- monoclinic BaPb3F8 (barium lead fluoride) (Pm, #6): an optimally tuned hybrid (PBE-based, with a spin-orbit correction) calculated difference between the minimum direct gap and the fundamental gap with the optimally tuned hybrid functional 0.21 eV
- Ba3ZnON2 (P4/mmm): an optimally tuned hybrid (PBE-based, with a spin-orbit correction) calculated difference between the minimum direct gap and the fundamental gap with the optimally tuned hybrid functional 0.00 eV
- rhombohedral Li2SrCa2O4 (lithium strontium calcium oxide) (R-3m, #166): an optimally tuned hybrid (PBE-based, with a spin-orbit correction) calculated difference between the minimum direct gap and the fundamental gap with the optimally tuned hybrid functional 0.34 eV
- TlTeF5 (P1): an optimally tuned hybrid (PBE-based, with a spin-orbit correction) calculated difference between the minimum direct gap and the fundamental gap with the optimally tuned hybrid functional 0.40 eV
- La2HfN2Se2 (I4/mmm): an optimally tuned hybrid (PBE-based, with a spin-orbit correction) calculated difference between the minimum direct gap and the fundamental gap with the optimally tuned hybrid functional 0.00 eV
- cubic Cs2Se (cesium selenide) (Fm-3m, #225): an optimally tuned hybrid (PBE-based, with a spin-orbit correction) calculated difference between the minimum direct gap and the fundamental gap with the optimally tuned hybrid functional 0.57 eV
- hexagonal LaZnNTe (P63mc, #186): an optimally tuned hybrid (PBE-based, with a spin-orbit correction) calculated difference between the minimum direct gap and the fundamental gap with the optimally tuned hybrid functional 0.10 eV
- Li2SnS3 (C2/c): an optimally tuned hybrid (PBE-based, with a spin-orbit correction) calculated difference between the minimum direct gap and the fundamental gap with the optimally tuned hybrid functional 0.06 eV
- LiBO2 (Pca21): an optimally tuned hybrid (PBE-based) calculated difference between the minimum direct gap and the fundamental gap with the optimally tuned hybrid functional 0.31 eV, tuned SR EXX fraction 36.9 %, WF spread Ω for the orbital used to tune the hybrid 0.78 Å²
- tetragonal NaTlTc2O8 (sodium thallium technetium oxide) (I-4, #82): an optimally tuned hybrid (PBE-based, with a spin-orbit correction) calculated difference between the minimum direct gap and the fundamental gap with the optimally tuned hybrid functional 0.26 eV
- orthorhombic SrAg2SiS4 (I222, #23): an optimally tuned hybrid (PBE-based, with a spin-orbit correction) calculated difference between the minimum direct gap and the fundamental gap with the optimally tuned hybrid functional 0.43 eV
- calcite (CaCO3): an optimally tuned hybrid (PBE-based) calculated difference between the minimum direct gap and the fundamental gap with the optimally tuned hybrid functional 0.26 eV, tuned SR EXX fraction 36.4 %, WF spread Ω for the orbital used to tune the hybrid 1.61 Å²